crystal & case & theory & remark & result \\
\hline
amorphous In-Ga-Zn oxide (In:Ga:Zn = 3:1:1) & In atom (bonded to 5 O and 1 H; to 5 O without the defect; 2.17 Å from the defect) at interstitial H (charge -1; as H on metal; nearest metals In at 1.8 Å, In at 2.2 Å, Ga at 2.9 Å, In at 3.0 Å and Zn at 3.7 Å) & HSE06 on r2SCAN geometries & such values missed their lab check, which had only other elements; a learned potential made the glass; usually not the lowest form at this charge; includes a lasting rearrangement of the glass; the sign means little, as η is near 1 & C_Q (e²qQ/h) of ¹¹⁵In -310 MHz \\
gas-phase reaction Rh(allyl)3 + H2 → Rh(allyl)2H + propene & - & ωB97M-V//PBE0-D3(BJ) & not checked against measurements & ΔH$_{rxn}$ at 298 K 8.6 kJ/mol; ΔG$_{r}$ at 298 K and 1 bar -13 kJ/mol; ΔG$_{r}$ at 500 K and 1 bar -27 kJ/mol; ΔG$_{r}$ at 700 K and 1 bar -39 kJ/mol \\
beta-Si$_{3}$N$_{4}$ & Ta dopant on a Si site (Ta$_{Si}$), total magnetic moment 0 μB for q = +1 and 1 μB for q = 0 & HISS & this method missed its lab check & (+1/0) donor level above the valence band 3.50 eV; (+1/0) donor level below the conduction band 3.12 eV \\
S_N in free-standing monolayer h-BN & - & rev-vdW-DF2 & such values missed their lab check & (+1/0) donor level above the valence band 2.36 eV; position of the +1/0 defect transition level relative to E$_{vac}$ -3.61 eV; (0/−1) acceptor level above the valence band 3.91 eV; position of the 0/-1 defect transition level relative to E$_{vac}$ -2.07 eV \\